{"formula": "aqueous conversion of [PbF(OH)(H2O)2] (seesaw, singlet) to [PbF(OH)] (bent, singlet)", "case": "equation balanced using liquid H2O", "xc": "PBE0-D3(BJ)/SMD//B3LYP-D4 with no outer waters", "remark": "not checked against measurements", "standard Gibbs energy change at 25 °C [kJ/mol]": -2.4}
{"formula": "lone Cr atom on substrate-free pristine single-layer graphene", "xc": "RPBE on r2SCAN+rVV10 geometries", "remark": "not checked against measurements; assumes that the spin changes freely", "barrier to pass through the sheet from where it lands [eV]": 7.08}